Crystal	Space group	Case	Theory	Remark	Result
reaction SnOI⁺(g, rearranged) → SnO(g) + I⁺(g)	-	-	ωB97M-V//ωB97X-D3(BJ)	not checked against measurements	D(0 K) 3.49 eV
bare (010) face of beta-phase Ga2O3	-	reaction Ga(Me2amd)* + H(Me2amd)(g) → Ga(Me2amd)2* + H* (on O) (Me2amd = N,N'-dimethylacetamidinate) at a top Ga atom (originally bonded to 3 O), periodic surface cell, 1.37 nm² in area	rev-vdW-DF2//r2SCAN+rVV10	not checked against measurements; a state may be metastable; the surface is metastable, as it has a lower form	energy of reaction for ligand uptake -2.27 eV
gas-phase dissociative ionization e⁻ + HfCl(NMe2) → HfCl⁺ + NMe2 + 2 e⁻	-	-	CCSD(T)//ωB97X-D3(BJ)	not checked against measurements; the spin-orbit correction may lower a closed shell slightly too much	thermochemical threshold at 0 K 11.26 eV
P42/nmc-phase ZrO2 whose cation sites are 3.12% Ni and whose O sites are 1.56% vacant, the vacancies compensating the dopant	-	zero stress, one Zr31NiO63 special quasirandom structure (SQS)	DFT (r2SCAN)	not checked against measurements	min(a_pc, b_pc, c_pc) 5.089 angstrom; intermediate axis length of the pseudocubic unit cell 5.089 angstrom; pseudocubic long-axis length 5.209 angstrom
cleavage of Ir(CH2CHCH2)(CH2CCH2)* into Ir(CH2CHCH2)* and CH2CCH2* on IrSi(011) terminated by Si (axis convention b < a < c)	-	-	harmonic transition-state theory on RPBE//rev-vdW-DF2	-	log10(k_1/s⁻¹), forward step, T = 200 °C 5.2; log10(k_1/s⁻¹), forward step, T = 300 °C 6.5; log10(k_1/s⁻¹), forward step, T = 400 °C 7.5; log10 of the reverse rate constant in s⁻¹ at 300 °C, per site at unit coverages 8.0
a-InGaZnO4 (low density, 5.53 g/cc)	-	Zn atom (bonded to 4 O at 1.86 to 2.04 Å), non-defective cell, melt-quench realization 8	LAK on r2SCAN geometries	such values missed their lab check; a learned potential made the glass	C_Q(⁶⁷Zn) -27.4 MHz
amorphous In-Zn oxide (In:Zn = 1:1)	-	O atom (of a hydroxyl; neighbours In at 2.15 Å (which has 6 O), In at 2.24 Å (5 O), In at 2.36 Å (6 O); H at 1.065 Å; 1.06 Å from the defect) at interstitial H (charge +1; as a hydroxyl; nearest metals In at 2.6 Å, In at 2.6 Å, In at 2.7 Å, In at 2.8 Å and In at 2.8 Å), 1 eV broadening, energy scale calibrated to ZnO's measured peak	r2SCAN with half a core hole	not checked against measurements; a learned potential made the glass; includes a lasting rearrangement of the glass	O K-edge σ_abs at peak 1 of 3 0.87 Mb; O K-edge XAS peak cross-section (peak 2 of 3) 0.84 Mb; oxygen K-edge X-ray absorption cross section at peak 3 of 3 1.33 Mb
acid dissociation [Sn(OH)4(H2O)2] ⇌ [Sn(OH)5(H2O)]⁻ + H⁺ in water	-	-	ωB97M-V/SMD//B3LYP-D4 with 12 explicit outer waters	this method missed its lab check; the method's mean absolute error on like measurements is 1.6 log units	pK_a at 25 °C 6.1; standard-state reaction Gibbs free energy (25 °C) 35.0 kJ mol⁻¹
polar dissociation of an isolated Ni(CO)3(N2) molecule to Ni(CO)3⁻ and N2⁺ by electron impact	-	-	r2SCAN-D4//ωB97X-D3(BJ)	not checked against measurements	thermochemical threshold at 0 K 14.57 eV
molybdenite (molybdenum disulfide)	P6_3/mmc, hexagonal	Co_{i} center	r2SCAN+rVV10 with HSE06 band edges	a lower state may be missing	zero-phonon line for hole capture in charge state -1 0.87 eV; Franck–Condon shift for hole capture at charge -1 0.09 eV; ⟨ħω⟩ (h⁺ capture, initial q = -1) 39 meV; HR factor S, lower limit (h⁺ capture, charge state -1) 2.3; classical activation barrier to radiationless hole capture at a centre of charge -1 1.73 eV; PL band width W(300 K) for hole capture by the -1 state 0.17 eV
Al2O3 (amorphous, 7.2 surface OH per nm²)	-	C atom (bonded to 3 H and B; C-B 1.61 Å) of intact adsorbed BMe3, coverage 0.90 × 10¹⁴ cm⁻²	r2SCAN on r2SCAN+rVV10 geometries	one small patch, and a learned potential made the glass; the surface is metastable, as it has a lower form	Q_Bader of C (ground state) -0.56 e; Bader charge on C in the core-hole state, including the charge of the hole -1.32 e; ΔN_Bader of the adsorbate (core-hole state minus ground state, overestimates charge transfer) 0.07
gaseous triisopropylaluminium (Al(iPr)3)	-	C atom (bonded to 3 H and C; one of 6 alike), isolated molecule	HSE06 ΔSCF on r2SCAN+rVV10 geometries	its lab check passed, but lacked some of these elements	vacuum-referenced C 1s core-level binding energy calibrated against one experimental peak 290.20 eV; ΔE_B(C 1s) relative to C bound to 4 H in CH4(g) -0.64 eV
PH3 on an initially clean (111) surface of Cu2O	-	molecular adsorption, coverage 0.81 nm⁻²	rev-vdW-DF2//r2SCAN+rVV10	not checked against measurements; distant slab atoms move, so it may depend on the cell's size; the surface is metastable, as it has a lower form	adsorption energy E_ads (negative = exothermic) -1.49 eV
(Li, Sc)-codoped w-ZnO with Li on 16.7% and Sc on 16.7% of cation sites	-	zero stress, one Zn32Li8Sc8O48 special quasirandom structure (SQS)	r2SCAN+rVV10	-	(Z*_11 + Z*_22)/2 of Zn, mean, with axis 3 along c 2.04 e; average cc component of the Born effective charge tensor of Zn 2.09 e; (Z*_11 + Z*_22)/2 of Li, mean, with axis 3 along c 1.02 e; average cc component of the Born effective charge tensor of Li 1.05 e; (Z*_11 + Z*_22)/2 of Sc, mean, with axis 3 along c 3.27 e; average cc component of the Born effective charge tensor of Sc 3.58 e
amorphous In-Ga-O with In:Ga = 1:5	-	Ga atom (neighbours O at 1.84, 1.88, 1.92 and 1.92 Å; nearest metal Ga at 2.99 Å; 1.81 Å from the defect) at an O vacancy (charge +1; the missing O was bonded to 3 Ga; nearest metals Ga at 1.8 Å, Ga at 1.8 Å, Ga at 2.1 Å, Ga at 3.6 Å and Ga at 3.7 Å)	DFT (r2SCAN)	not checked against measurements; a learned potential made the glass; this method's Ga and In couplings were 30 to 70% too small in two measured radicals; the isotropic part lacks core polarization; this form is never the stable one in HSE06	a_iso for ⁶⁹Ga 154 MHz; ⁶⁹Ga hyperfine tensor eigenvalue closest to zero 145 MHz; intermediate-magnitude ⁶⁹Ga A-tensor principal component 146 MHz; largest-magnitude ⁶⁹Ga A-tensor principal component 170 MHz
Ir(111)-(2×2)-O (θ = 1/4, fcc sites)	-	C atom (bonded to H and 2 C, and to Ir of the surface) of intact adsorbed acetylacetone (enol), coverage 0.98 × 10¹⁴ cm⁻²	r2SCAN on r2SCAN+rVV10 geometries	a bond of the surface opens	Q_Bader of C (ground state) -0.12 e; Bader charge on C in the core-hole state, including the charge of the hole -1.03 e; ΔN_Bader of the adsorbate (core-hole state minus ground state, overestimates charge transfer) 0.72
Al(CH3CH(CH2)CH3)Br* → AlBr* + CH3CH(CH2)CH3* on the Al-terminated Al3Ti(110) surface	-	-	r2SCAN+rVV10//rev-vdW-DF2	this method puts whole depositions too far uphill	reaction energy with each species adsorbed separately 0.54 eV
*NH3 + *I → *NH2 + *HI step over N-terminated ε-phase TaN(10-11)	-	-	harmonic transition-state theory on r2SCAN+rVV10//rev-vdW-DF2	the same calculation in rev-vdW-DF2 missed its lab check on barriers	base-10 logarithm of the per-site forward rate constant in s⁻¹ at 200 °C and unit coverages -11.2; base-10 logarithm of the per-site forward rate constant in s⁻¹ at 300 °C and unit coverages -7.1; base-10 logarithm of the per-site forward rate constant in s⁻¹ at 400 °C and unit coverages -4.2; log10 of the reverse rate constant in s⁻¹ at 300 °C, per site at unit coverages 4.4
rutile TiO2	-	(100) film at +2% biaxial strain, space group Pnn2	DFT (LDA)	not checked against measurements	E(strained) − E(stress-free) 25.4 meV per formula unit; average biaxial stress (+ tensile, − compressive) 6.6 GPa
methylated amorphous SiO2 (a model of SiOCH), with 2.8 Si-CH3 and 1.4 OH per nm²	-	inhibitor layer of CF3COOH (bound by CF3COOH + OH* → C2O2F3* + H2O), 1.45 nm² cell	ωB97M-V//r2SCAN+rVV10	r2SCAN+rVV10 missed its lab check on layers' densities and losses; another form might fill its gaps; one patch of a glass that a learned potential made; the slab may have a lower form; this layer may not form	saturation packing density, limited by available sites or by a loss of over 0.5 eV in energy gain relative to the first molecule 0.7 molecules per nm²
gaseous Ru(O)H2⁻	-	doublet, anion of: dihydridooxoruthenium	r2SCAN-D4//ωB97X-D3(BJ)	-	E_el(quartet) − E_el(doublet) 0.31 eV
cobalt aluminide	Pm-3m, cubic	free-standing (110) nanofilm (thickness 1.8 nm), 9 atomic layers thick, [001] transport direction, T = 300 K	r2SCAN on rescaled PBEsol geometries	not checked against measurements	ballistic-limit G/W 12.5 G₀/nm; G_ballistic/A 0.539 ×10¹⁵ S/m²; bulk-normalized ballistic conductance per area 1.30; fraction of bulk conductivity at the same constant scattering time 1.00
MoO2Cl2 adsorbed on CH3-precovered Mo(110) with 3.6 CH3 per nm²	-	slab area 1.12 × 10⁻¹⁴ cm² per cell	r2SCAN+rVV10//rev-vdW-DF2	the same calculation in rev-vdW-DF2 missed its lab check on clean surfaces; it may split as it lands	ΔΔE_ads vs. clean surface (positive = weaker binding) 0.58 eV
4H-silicon carbide	-	B_{C}-O_{i} pair, 4H polytype, charge -1, on the C site with 4 Si at 1.89 Å, atom: Si with 1 B at 1.89 Å and 3 C at 1.90 Å, 1.9 Å from the defect	DFT (r2SCAN)	-	QTAIM atomic charge of Si in the ground state 2.56 e; change in Si Bader charge relative to the perfect crystal -0.18 e
aluminum	Fm-3m, cubic	pair of O atoms occupying interstitial sites, supercell size: 108 sites	PBEsol on rescaled r2SCAN geometries	not checked against measurements; takes r2SCAN's k-mesh correction, which is too large for this functional	E_bind for the most energetically favourable geometry found (positive if bound) 0.282 eV
polar orthorhombic (Pca21) Hf0.5Zr0.5O2 with Ga on 6.25% of the cation sites and compensating vacancies on 1.56% of the O sites	-	(111) film at -1% biaxial strain, one quasi-random Hf15Zr15Ga2O63 cell, uniform polarization reversal with oxygen crossing the cation planes, through Pbcm	r2SCAN+rVV10	-	transition-state volume per cation 32.40 Å3; computed band-gap energy (at the transition state) 3.80 eV
bare W(110)	-	surface W atom (bonded to 10 W, and to Cl of the adsorbate; level with the adsorbate-free surface's top heavy atom; one of 7 alike) beside reacted SiCl4 (split into ClSi (on W) and 3 × Cl (on W)), coverage 0.88 per nm²	r2SCAN ΔSCF on r2SCAN+rVV10 geometries	its lab check passed, but had no case like this; other products may be lower	BE(W 4f7/2) relative to the Fermi edge with single-line experimental calibration 31.26 eV; binding energy offset of the tungsten 4f7/2 photoemission peak from the substrate's own peak -0.14 eV; initial-state component of the W 4f7/2 binding energy shift with respect to the substrate line 0.04 eV; ΔBE_final(W 4f7/2) vs. substrate peak -0.18 eV
sublimation Ta2(NEt2)4Cl6(s) → Ta2(NEt2)4Cl6(g)	-	molecular crystal, SG P-1, 2 f.u./primitive cell	PBE0-D4//rev-vdW-DF2	the same calculation in rev-vdW-DF2 missed its lab check on differences between like compounds	electronic sublimation energy (no vibrational corrections) 149.6 kJ mol⁻¹; enthalpy of sublimation at 298 K, estimated as the static sublimation energy minus 2RT 144.6 kJ mol⁻¹; D4 term of the sublimation energy excluding zero-point and thermal effects 159.0 kJ mol⁻¹
gas-phase dissociative electron attachment e⁻ + TiCl4(OMe2) → TiCl4⁻ + Me2O	-	-	PBE0-D3(BJ)//ωB97X-D3(BJ)	not checked against measurements	thermochemical threshold at 0 K -2.47 eV
first transition state in the aqueous oxidation of the Si-H bond of Si(GeH3)(SiH3)(OH)-H (a cluster model of SiGe) by peracetic acid	-	3 further explicit waters, etchant at 1 mol/L, multistep oxidation; at this point: Si-O forms and 2 H transfers	B3LYP-D4/C-PCM	-	r(Si–H_leaving) 1.487 angstrom; imaginary frequency (absolute value) 507 cm^-1; d(Si–O) of the forming bond 2.025 angstrom; angle θ between the incipient bond and the bond to the leaving group (LG) 75 deg
hydrogenated amorphous silicon (a-Si:H) containing 10% hydrogen (H12Si108 supercell)	-	one Ar atom	PBE0-D3(BJ) on r2SCAN+rVV10 geometries	not checked against measurements; a learned potential made the glass	insertion energy at the most favorable site (from the gas phase, negative when bound, median across 5 cells) 0.05 eV
gaseous (CH3)2NNH	-	-	ωB97M-V//ωB97X-D3(BJ)	not checked against measurements; the ion is at best metastable	EA_ad -0.06 eV